According to DFT (PBE), orthorhombic tantalum selenide Ta2Se5 (Cmmm) has a lowest zone-center optical phonon frequency (negative if imaginary) of -38.87 cm^-1.
According to DFT (PBE), CdZnSSe (P3m1) (-0.5% biaxial strain in the (0001) plane) has a lowest zone-center optical phonon frequency (negative if imaginary) of 45.41 cm^-1.
At the PBE+D4 level, rhombohedral As2SeTe2 (R-3m) shows a lowest zone-center optical phonon frequency (negative if imaginary) of 58.03 cm^-1.
According to r2SCAN meta-GGA, tetragonal cobalt zirconium phosphide CoZrP2 (P4/nmm) (+3% [001] uniaxial strain) has a lowest zone-center optical phonon frequency (negative if imaginary) of 92.75 cm^-1.
According to DFT (PBE), orthorhombic Nb4CN3 (Cmmm) has a lowest zone-center optical phonon frequency (negative if imaginary) of 96.30 cm^-1.
According to PET-OMat-S (machine-learned potential), rhombohedral InBAsSb (R3m) has a lowest zone-center optical phonon frequency (negative if imaginary) of 24.52 cm^-1.
At the MACE-MPA-0 (machine-learned potential) level, cubic PbSrHfTiO6 (F-43m) shows a lowest zone-center optical phonon frequency (negative if imaginary) of -122.4 cm^-1.
According to DFT-LDA, orthorhombic Sn2GeSi (Pmm2) (under biaxial strain of -2% in the (001) plane) has a lowest zone-center optical phonon frequency (negative if imaginary) of 44.74 cm^-1.